Calculated properties

Formula & Case & Theory & Remark & Shortest edge of the pseudocubic cell [Å] & Middle edge of the pseudocubic cell [Å] & Longest edge of the pseudocubic cell [Å] \\
\hline
HfO$_2$:Si (6.25 cat%) in the monoclinic P21/c phase & zero stress, one Hf$_{30}$Si$_2$O$_{64}$ special quasirandom structure (SQS) & r2SCAN+rVV10 & not checked against measurements & 5.094 & 5.104 & 5.326 \\
monoclinic (P21/c) ZrO$_2$ where Al and Gd occupy 3.12% and 3.12% of the cation sites and compensating vacancies occupy 1.56% of the O sites & zero stress, one Zr$_{30}$AlGdO$_{63}$ special quasirandom structure (SQS) & r2SCAN+rVV10 & not checked against measurements & 5.141 & 5.223 & 5.281 \\
t-phase Hf$_{0.5}$Zr$_{0.5}$O$_2$ (space group P42/nmc) & polar-phase (001) in-plane lattice, ε$_∥$ = -2%, this phase in its lowest-energy epitaxial orientation, single quasirandom Hf$_{16}$Zr$_{16}$O$_{64}$ supercell & r2SCAN+rVV10 & not checked against measurements & 4.939 & 5.145 & 5.209 \\
tetragonal (P42/nmc) ZrO2 with uncompensated vacancies on 4.69% of the O sites & stress-free, Zr32O61 cell & DFT-r2SCAN & not checked against measurements & 5.084 & 5.085 & 5.206 \\
P42/nmc tetragonal Hf$_{0.5}$Zr$_{0.5}$O$_2$, Mn on 6.25% of cation sites, compensating O vacancies on 3.12% of O sites & zero stress, one Hf$_{15}$Zr$_{15}$Mn$_2$O$_{62}$ special quasirandom structure (SQS) & DFT-HSE06 & not checked against measurements & 5.076 & 5.078 & 5.164 \\
monoclinic (P21/c) ZrO2 with Al on 6.25% of the cation sites and F on 3.12% of the anion sites & stress-free, one quasi-random Zr30Al2O62F2 cell & DFT-HSE06 & not checked against measurements & 5.136 & 5.151 & 5.335 \\
noncentrosymmetric orthorhombic Pca2₁ polymorph of HfO$_2$ & epitaxially strained to the (101) plane of the polar phase at -2% biaxial strain, in its own lowest-energy orientation & DFT (LDA) & not checked against measurements & 4.878 & 4.989 & 5.182 \\
Ba-substituted polar orthorhombic HfO$_2$ with Ba on 3.12% of cation sites and 1.56% of the O sites vacant to compensate it & polar-phase (111) in-plane lattice, ε$_∥$ = -2%, this phase in its lowest-energy epitaxial orientation, single quasirandom Hf$_{31}$BaO$_{63}$ supercell & DFT (LDA) & not checked against measurements & 4.942 & 4.983 & 5.158 \\
monoclinic (P21/c) Hf0.5Zr0.5O2 with La on 12.5% of the cation sites and Ta on 12.5% of the cation sites & stress-free, one quasi-random Hf12Zr12La4Ta4O64 cell & DFT-r2SCAN & not checked against measurements & 5.186 & 5.276 & 5.348 \\
La:Hf$_{0.5}$Zr$_{0.5}$O$_2$ in the antipolar Pbca phase, 6.25 cation% La, with compensating V_O on 1.56% of O sites & polar-phase (111) in-plane lattice, ε$_∥$ = +2%, this phase in its lowest-energy epitaxial orientation, single quasirandom Hf$_{15}$Zr$_{15}$La$_2$O$_{63}$ supercell & DFT-r2SCAN & not checked against measurements & 5.126 & 5.145 & 5.317 \\
P42/nmc tetragonal ZrO$_2$, Ga on 12.5% of cation sites, compensating O vacancies on 3.12% of O sites & polar-phase (001) in-plane lattice, ε$_∥$ = -2%, this phase in its lowest-energy epitaxial orientation, single quasirandom Zr$_{28}$Ga$_4$O$_{62}$ supercell & DFT (LDA) & not checked against measurements; the tetragonal cell is distorted, and is tetragonal only on average & 4.902 & 5.087 & 5.117 \\
P42/nmc tetragonal ZrO$_2$, Mg on 3.12% of cation sites, compensating O vacancies on 1.56% of O sites & polar-phase (001) in-plane lattice, ε$_∥$ = 0%, this phase in its lowest-energy epitaxial orientation, single quasirandom Zr$_{31}$MgO$_{63}$ supercell & DFT-PBEsol & not checked against measurements & 5.049 & 5.062 & 5.248 \\
P42/nmc tetragonal ZrO$_2$, Sc on 6.25% of cation sites, compensating O vacancies on 1.56% of O sites & polar-phase (001) in-plane lattice, ε$_∥$ = -3%, this phase in its lowest-energy epitaxial orientation, single quasirandom Zr$_{30}$Sc$_2$O$_{63}$ supercell & DFT-r2SCAN & not checked against measurements & 4.919 & 5.118 & 5.243 \\
Y/Ta-codoped ZrO$_2$ in the antipolar Pbca phase, 6.25 cation% Y and 6.25 cation% Ta & polar-phase (001) in-plane lattice, ε$_∥$ = 0%, this phase in its lowest-energy epitaxial orientation, single quasirandom Zr$_{28}$Y$_2$Ta$_2$O$_{64}$ supercell & DFT (LDA) & not checked against measurements & 4.998 & 5.024 & 5.216 \\
monoclinic P21/c Hf$_{0.5}$Zr$_{0.5}$O$_2$ with 12.5% cation-site La doping and 3.12% of O sites vacant for charge compensation & polar-phase (111) in-plane lattice, ε$_∥$ = +2%, this phase in its lowest-energy epitaxial orientation, single quasirandom Hf$_{14}$Zr$_{14}$La$_4$O$_{62}$ supercell & DFT-PBEsol & not checked against measurements & 5.047 & 5.186 & 5.357 \\
tetragonal polymorph of HfO$_2$ (P42/nmc) with 3.12% of its cation sites taken by Y and 3.12% by Ta & zero stress, one Hf$_{30}$YTaO$_{64}$ special quasirandom structure (SQS) & r2SCAN+rVV10 & not checked against measurements & 5.053 & 5.058 & 5.184 \\
monoclinic P21/c HfO$_2$ with 3.12% cation-site Mg doping and 1.56% of O sites vacant for charge compensation & polar-phase (111) in-plane lattice, ε$_∥$ = 0%, this phase in its lowest-energy epitaxial orientation, single quasirandom Hf$_{31}$MgO$_{63}$ supercell & DFT-r2SCAN & not checked against measurements; the monoclinic phase is strongly distorted & 5.056 & 5.171 & 5.400 \\
monoclinic P21/c Hf$_{0.5}$Zr$_{0.5}$O$_2$ with 6.25% cation-site Ho doping and 1.56% of O sites vacant for charge compensation & zero stress, one Hf$_{15}$Zr$_{15}$Ho$_2$O$_{63}$ special quasirandom structure (SQS) & r2SCAN+rVV10 & not checked against measurements & 5.147 & 5.209 & 5.309 \\
non-polar orthorhombic (Pbcn) HfO2 with Al on 12.5% of the cation sites and compensating vacancies on 3.12% of the O sites, with the dopants filling adjacent cation planes in turn, normal to the polar phase's b axis & unstrained Hf$_{28}$Al$_4$O$_{62}$ supercell & DFT-PBEsol & not checked against measurements & 4.853 & 5.184 & 5.615 \\
La-doped t-ZrO$_2$ (P42/nmc, 6.25% cation substitution, 1.56% of O sites vacant for charge compensation, dopants filling successive cation planes normal to the polar-phase c axis) & unstrained Zr$_{30}$La$_2$O$_{63}$ supercell & DFT-HSE06 & not checked against measurements & 5.113 & 5.116 & 5.208 \\
antipolar Pbca-HfO$_2$ with 6.25% of the host cations replaced by titanium & polar-phase (111) in-plane lattice, ε$_∥$ = 0%, this phase in its lowest-energy epitaxial orientation, single quasirandom Hf$_{30}$Ti$_2$O$_{64}$ supercell & r2SCAN+rVV10 & not checked against measurements & 4.981 & 5.035 & 5.212 \\
non-polar orthorhombic (Pbcn) HfO2 with Ti on 25% of the cation sites & stress-free, one quasi-random Hf24Ti8O64 cell & DFT-r2SCAN & not checked against measurements & 4.826 & 5.134 & 5.683 \\
t-Hf$_{0.5}$Zr$_{0.5}$O$_2$ (space group P42/nmc) with 3.12% Ge on cation sites and 1.56% uncompensated V_O per O site & zero stress, one Zr$_{16}$Hf$_{15}$GeO$_{63}$ special quasirandom structure (SQS) & DFT (LDA) & not checked against measurements; the tetragonal cell is distorted, and is tetragonal only on average & 5.026 & 5.031 & 5.120 \\
monoclinic (P21/c) ZrO2 with Ga on 6.25% of the cation sites and compensating vacancies on 1.56% of the O sites & clamped to the polar phase's (001) plane at +1% biaxial strain, in its own lowest orientation, one quasi-random Zr30Ga2O63 cell & DFT-r2SCAN & not checked against measurements & 5.112 & 5.192 & 5.333 \\
tetragonal P42/nmc Hf$_{0.5}$Zr$_{0.5}$O$_2$ with Ti substituting 6.25% of the cations & polar-phase (001) in-plane lattice, ε$_∥$ = 0%, this phase in its lowest-energy epitaxial orientation, single quasirandom Hf$_{15}$Zr$_{15}$Ti$_2$O$_{64}$ supercell & DFT (LDA) & not checked against measurements & 4.976 & 5.012 & 5.185 \\
polar orthorhombic (Pca21) HfO2 with Sr on 3.12% of the cation sites and compensating vacancies on 1.56% of the O sites & clamped to the polar phase's (001) plane at -2% biaxial strain, in its own lowest orientation, one quasi-random Hf31SrO63 cell & DFT-PBEsol & not checked against measurements & 4.922 & 5.135 & 5.260 \\
P42/nmc tetragonal ZrO$_2$, Y on 12.5% of cation sites, compensating O vacancies on 3.12% of O sites & polar-phase (001) in-plane lattice, ε$_∥$ = +2%, this phase in its lowest-energy epitaxial orientation, single quasirandom Zr$_{28}$Y$_4$O$_{62}$ supercell & r2SCAN+rVV10 & not checked against measurements; the tetragonal cell is distorted, and is tetragonal only on average & 5.079 & 5.203 & 5.388 \\
antipolar Pbca-HfO$_2$ with 6.25% of the host cations replaced by silicon & polar-phase (001) in-plane lattice, ε$_∥$ = +3%, this phase in its lowest-energy epitaxial orientation, single quasirandom Hf$_{30}$Si$_2$O$_{64}$ supercell & DFT-PBEsol & not checked against measurements & 4.866 & 5.137 & 5.423 \\
tetragonal polymorph of ZrO$_2$ (P42/nmc) with 6.25% of its cation sites taken by Sr and 6.25% by Mo & zero stress, one Zr$_{28}$Sr$_2$Mo$_2$O$_{64}$ special quasirandom structure (SQS) & DFT-HSE06 & not checked against measurements & 5.110 & 5.140 & 5.229 \\
tetragonal (P42/nmc) Hf0.5Zr0.5O2 with Al on 6.25% of the cation sites and compensating vacancies on 1.56% of the O sites & clamped to the polar phase's (111) plane at -3% biaxial strain, in its own lowest orientation, one quasi-random Hf15Zr15Al2O63 cell & DFT-PBEsol & not checked against measurements; the tetragonal cell is distorted, and is tetragonal only on average & 5.062 & 5.077 & 5.260 \\
monoclinic (P21/c) Hf0.5Zr0.5O2 with Y on 6.25% of the cation sites and compensating vacancies on 1.56% of the O sites & stress-free, one quasi-random Hf15Zr15Y2O63 cell & r2SCAN+rVV10 & - & 5.151 & 5.204 & 5.315 \\
monoclinic (P21/c) Hf0.5Zr0.5O2 with Ga on 12.5% of the cation sites and Nb on 12.5% of the cation sites & stress-free, one quasi-random Hf12Zr12Ga4Nb4O64 cell & DFT-HSE06 & not checked against measurements & 5.085 & 5.097 & 5.322 \\